First-principles data

chalcopyrite LiInTe2 (I-42d); r²SCAN + SOC; intrinsic S at 900 K -23 uV/K
As₂Se₂S (R3m, #160); r²SCAN + SOC (remark: The undoped crystal's own electrons and holes change the coefficient by 10 μV/K or more up to 10¹⁸ per cm³ at 600 K and up to 10¹⁹ at 900 K, and the second set's often at heavier doping and lower temperature too. Those values hang on the gap, and on giving electrons and holes the same relaxation time. r2SCAN usually makes a gap too narrow. HSE06 gives these bands a gap of 0.97 eV); intrinsic S at 600 K -145 uV/K; intrinsic S at 900 K -107 uV/K